r2SCAN gives Cs2SrPbBr6 (P4/mmm) a r2SCAN band gap before spin-orbit correction of 2.58 eV.
r2SCAN gives K2USn2S6 (C2/m) a r2SCAN band gap before spin-orbit correction of 0.63 eV.
r2SCAN predicts that Ag2ZnF8 (P4/mcc) has a r2SCAN band gap before spin-orbit correction of 1.52 eV.
r2SCAN gives caesium pentaborate (CsB5O8) (P21/c) a r2SCAN band gap before spin-orbit correction of 6.69 eV.
r2SCAN gives Rb2NaMg2H7 (I4/mmm) a r2SCAN band gap before spin-orbit correction of 3.75 eV.
r2SCAN predicts that Ac3O4Br (Cmcm) has a r2SCAN band gap before spin-orbit correction of 3.45 eV.
r2SCAN predicts that CsRb4F5 (C2/m) has a r2SCAN band gap before spin-orbit correction of 6.29 eV.
r2SCAN predicts that SrAs2O6 (P63/mcm) has a r2SCAN band gap before spin-orbit correction of 4.39 eV.